Calculations on hexagonal HfZr5 (P6/mmm, #191) with PBEsol+SOC yield a relative increase in electrical resistivity with temperature at room temperature of 0.35 % per K, a volume resistivity at 77 K of 6.5 micro-ohm cm, a ρ_wire (8 nm, 300 K, best of three axes) of 51 micro-ohm cm, a current-weighted carrier mean free path ℓ (300 K) of 4.1 nm, a Drude relaxation time at room temperature of 8.5 fs and a carrier thermal conductivity at room temperature according to the Wiedemann–Franz law of 20 W/m-K.

With r2SCAN, we obtain for o-MAX TiMo2AlC2 a relative increase in electrical resistivity with temperature at room temperature of 0.41 % per K, a volume resistivity at 77 K of 5.6 micro-ohm cm, a ρ_wire (8 nm, 300 K, best of three axes) of 56 micro-ohm cm, a current-weighted carrier mean free path ℓ (300 K) of 3.2 nm, a Drude relaxation time at room temperature of 8.2 fs and a carrier thermal conductivity at room temperature according to the Wiedemann–Franz law of 14 W/m-K.

Calculations on beta-ZrSi (Cmcm) with r2SCAN yield a relative increase in electrical resistivity with temperature at room temperature of 0.40 % per K, a volume resistivity at 77 K of 1.3 micro-ohm cm, a ρ_wire (8 nm, 300 K, best of three axes) of 32 micro-ohm cm, a current-weighted carrier mean free path ℓ (300 K) of 19 nm, a Drude relaxation time at room temperature of 27 fs and a carrier thermal conductivity at room temperature according to the Wiedemann–Franz law of 55 W/m-K.

Calculations on orthorhombic BaPt2Ga4 (Immm, #71) with r2SCAN yield a relative increase in electrical resistivity with temperature at room temperature of 0.35 % per K, a volume resistivity at 77 K of 3.2 micro-ohm cm, a ρ_wire (8 nm, 300 K, best of three axes) of 19 micro-ohm cm, a current-weighted carrier mean free path ℓ (300 K) of 9.6 nm, a Drude relaxation time at room temperature of 11 fs and a carrier thermal conductivity at room temperature according to the Wiedemann–Franz law of 42 W/m-K.